Computed values

[PBEsol] Y2MnNiCo2 (space group Pmma), 1/1 superlattice: average distance between Ni and its 6 nearest neighbours = 2.523 Å
[PBEsol] OsAsP (space group P21212), 2/2 superlattice: calculated electronic band gap = 0.48 eV
[LDA] TiNbCrN3 (space group P-3m1): enthalpy of formation = -1.35 eV/atom
[r2SCAN+D3(BJ)] InGaS2, 2D sheet, parallel-stacked bilayer, S on top of S (remark: doubtful): ionization potential = 6.73 eV
[PET-MAD-S 1.6 (machine-learned potential)] VWSi2C4 (space group P3m1), 1 + 1 superlattice: arithmetic mean of the Voigt and Reuss shear moduli = 101.9 GPa, aggregate Young's modulus Y (VRH) = 266.0 GPa, highest zone-center phonon frequency of the computed cell = 792.1 cm⁻¹, Hill-averaged Poisson ratio = 0.306, polycrystalline longitudinal elastic wave velocity v_l = 7.602 km s⁻¹, transverse elastic wave velocity in the polycrystal = 4.022 km s⁻¹
[PBE] InGaP2 (space group Pca21), 2 + 2 superlattice: calculated electronic band gap = 0.98 eV; vs lab value: InGaP2 (phase not stated): band gap 1.83 eV (p-type layer in tandem cell)
[optB88-vdW] LaYO3 (space group P3m1), 1 + 1 superlattice: volume per atom = 15.2 Å3/atom
[r2SCAN] LaYH2O4 (space group Pm), 1/1 superlattice: volume per atom = 12.2 Å3/atom